Computed values

## Si dangling bond (backed by two Ge and one O) with As in place of the Si near the interface of HfO2/SiO2 on Si0.75Ge0.25(001) strained to Si, interface 4: lower (001) face of Si₀.₇₅Ge₀.₂₅ abutting SiO₂, 0.4 Å into Si₀.₇₅Ge₀.₂₅
r2SCAN results
remark: one site in one model; not checked against measurements
passivation reaction energy (negative if exothermic) exchanging atoms with grey As and Si (Fermi level at mid-gap of Si0.75Ge0.25): -0.08 eV